First-principles data

K<sub>3</sub>PdPu<sub>2</sub>O<sub>9</sub> (P-3m1) by HSE06 => computed band gap in one spin channel 2.97 eV